First-principles data

NiZnInBi (space group P3m1) by DFT (PBEsol) -> cell volume per atom 19.9 Å³/atom